Computed values

Q: What does BEEF-vdW + harmonic transition-state theory on rescaled rev-vdW-DF2 geometries and vibrations give for inward diffusion of N at the Al-terminated γ-TiAl(110) surface (indices of the four-atom cell, 1.5 N atoms/nm², from its most stable site up to 2.15 Å deep to that 2.15 to 5 Å deep) (remark: not checked against measurements)?
A: The log₁₀(k/s⁻¹) at 200 °C is -11.7, the log₁₀(k/s⁻¹) at 300 °C is -7.3 and the log₁₀(k/s⁻¹) at 400 °C is -4.3.